Computed values

Task: estimate the PBEsol on HSE06 geometries result for Mg on Al's site next to Zr on Al's site in wurtzite AlN [P63mc] (charge -1, spin 1/2, about Cs symmetry, nucleus: Al with 4 N at 1.86 to 1.91 Å, 3.3 Å from the atom with the most spin, mean of 2 alike).
Answer: quadrupole coupling eQVzz/h of ²⁷Al -3.02 MHz and net spin on the atom (in its Voronoi cell) 0.014 electrons

Task: estimate the HSE06 result for rhenium incorporated on the aluminum sublattice (ReAl) in corundum (Al₂O₃) (charge +1, spin 3/2, about C3 symmetry, nucleus: Al with 6 O at 1.84 to 1.99 Å, 3.56 Å from the atom with the most spin, mean of 3 alike).
Answer: quadrupole coupling eQVzz/h of ²⁷Al 2.80 MHz, field-gradient asymmetry η 0.69, net spin on the atom (in its Voronoi cell) 0.005 electrons, net s spin on the atom (in its PAW sphere) 0.001 electrons, net p spin on the atom (in its PAW sphere) 0.002 electrons and net d spin on the atom (in its PAW sphere) 0.001 electrons